* Zn2Ga10Sn (Fmmm): r²SCAN ε″ (interband, 3 eV) 6.4, ε″ (interband, 5 eV) 1.5
* β-LiZnPO4·H2O: r2SCAN shifted to the HSE06 gap absorption threshold for vertical transitions at α = 1 μm⁻¹ 7.13 eV, calculated excess of the optical onset over the energy gap 0.71 eV, absorption threshold for vertical transitions at α = 10 μm⁻¹ 7.73 eV, direct-transition absorption coefficient α(589 nm) 0.00 per μm, ideal solar cell efficiency for a 0.5 μm thick absorber with direct absorption only 0.0 %
* La5MgAl3 (P63/mcm): r²SCAN bare intraband plasma frequency ħω_p 2.19 eV, smallest eigenvalue of the unscreened plasma frequency tensor 2.01 eV, lowest-energy plasmon 12.00 eV, −ε1/ε2 at 633 nm 0.27, opaque-surface solar absorptance α_sol 38 %, visible light transmission (VLT) through a 10 nm film 21 %
* Sc8Te3 (C2/m): r²SCAN spin contribution to the total magnetic moment with SOC 0.16 μB per formula unit